Computed values

crystal; case; theory; Bader charge of the reacting W atom at the transition state [e]; Bader charge of the reacting S atom at the transition state [e]; Bader charge of the reacting Hf atom at the transition state [e]; Bader charge of the reacting Cl atom at the transition state [e]
bare tungsten(110); "reaction [C6H5S]* + HfCl4 → Cl* + [C6H5S]HfCl3* at a full inhibitor layer of benzenethiol (bound by PhSH → C6H5S* + ½ H2; 2.0 per nm²), less one molecule per cell,, supercell area of 1.48 nm²"; r2SCAN+rVV10; 0.16; -0.60; 2.09; -0.67